With r2SCAN+SOC, we obtain for CaPd2Ga3 (P6/mmm) a density of states within about 0.4 eV of the Fermi level of 0.407 states/eV per atom. Calculations on a Cl dopant on a S site (Cl_S) (2-fold site) in KAsS3 (P1) (substitution level 1/18) with MACE-MPA-0+D3(BJ) (machine-learned potential) (remark: doubtful: it relaxed to a cell whose proportions differ from the given one's by over 8%) yield a substitution energy of -0.60 eV. Calculations on the (100) surface of SrBe2PAs (I4mm) (5.6 Å film) with DFT-LDA (remark: doubtful: the cells may differ in a second way, such as a distortion that only some of them made, so their differences needn't come from the stated change) yield a work function of 4.14 eV. With r²SCAN, we obtain for the NiAgCu4Al2(11-20) surface (R3m) (thickness t = 4.1 Å) a work function of 4.49 eV. Calculations on NiAgZn4 (C2/m) with r2SCAN+rVV10 yield a density of states within about 0.2 eV of the Fermi level of 0.290 states/eV per atom. Calculations on Hf2VN2 (C2/m) with PBEsol+DMFT yield a largest lasting moment of a d shell in the paramagnet of 0.256 μB, a largest instantaneous moment of a d shell of 1.792 μB and a mass enhancement of the quasiparticles of 1.230. Calculations on the Cd6S2Se3Te(10-10) surface (P31m) (thickness t = 6.4 Å) with TM (remark: doubtful: it includes the strain energy of another functional's geometry) yield a surface energy of 0.38 J/m². Calculations on Zr substituting for Y in Ca4Y3ScTe8 (R-3m) (1 in 6) with HSE yield a density of states within about 0.4 eV of the Fermi level of 0.330 states/eV per atom. Calculations on the RuIr5(110) surface (P4/mmm) (thickness t = 7.6 Å) with r²SCAN yield a mean distance to the nearest neighbour of 2.610 Å, a distance between the film's outermost nuclei of 5.602 Å and a shortest distance between two atoms of 2.572 Å. Calculations on a Eu dopant on a La site (Eu_La) in orthorhombic lanthanum gallium oxide (Pnma) (substitution level 1/8) with GGA-PBEsol yield a substitution energy of 1.69 eV. With mBEEF, we obtain for the YbNiC2(010) surface (Amm2) (thickness t = 4.5 Å) (remark: 4f moments left out) a magnetic moment of 0.00 μB per atom. With HSE06+D3(BJ), we obtain for a neutral vacancy on the S sublattice (v_S) (next to 2 Sn and 1 V) in VSnS4 (P2/c) (24-atom host supercell) a density of states within about 0.4 eV of the Fermi level of 0.012 states/eV per atom, a net spin moment of the cell of 6 μB and a largest spin moment on one atom of 1.768 μB.